Computed values

RuTi₂Ge₂ (P4/mbm)
functional: HSE06 hybrid DFT
E_f: -0.7 eV atom⁻¹